Calculations on AlFeNb$_6$ (space group Pm$\bar{3}$) with rev-vdW-DF2 yield a formation energy of -0.12 eV per atom.
With DFT (r2SCAN), we obtain for HoPd5Al2 (space group I4/mmm) a formation energy of -0.99 eV per atom.
Calculations on 1T''-niobium ditelluride with r2SCAN+rVV10 yield a formation energy of -0.55 eV per atom.
Calculations on HfSc$_4$N$_5$ (space group Immm) with DFT (r2SCAN) yield a formation energy of -2.19 eV per atom.